Calculated properties

Q: What does DFT-PBEsol give for Ba3Pd2Cu2 (space group #166)?
A: The resistivity at 300 K of a square wire 8 nm wide is 37.2 μΩ cm.

Task: estimate the DFT-r2SCAN result for NaLiSrMgF6 (space group P21).
Answer: formation energy -3.62 eV/atom

Task: estimate the DFT-r2SCAN result for platinum monosulfide (space group #180).
Answer: shear modulus 46 GPa and Young's modulus 125 GPa

Task: estimate the Ziman's formula (on r2SCAN's electron-phonon coupling, with PBEsol's spin-orbit correction) result for Ta5Ru3 (space group #166) (spin-orbit: if heavy).
Answer: rise of the phonon-limited resistivity with temperature at 300 K in r2SCAN, with any correction for spin-orbit coupling 0.363 % per K